| Formula | System | Functional | Remark | Segregation energy from the film's middle (negative if favorable) [eV per Sn] |
|---|---|---|---|---|
| a free-standing (100) film of 6 cation layers cut from β (C2/m) Ga2O3 | indexed on a 12.2 × 3.0 × 5.8 Å cell, 2×1 cell, bare, doped with 1 Sn for Ga and 1 N for O per 35 Å² cell, dopants in the second cation layer | LDA on r²SCAN+rVV10 geometries | the same calculation in r2SCAN+rVV10 missed its lab check | -0.091 |